Zr₅Si₂Te₂ in Cmce, #64 | r2SCAN meta-GGA | formation energy: -1.0 eV per atom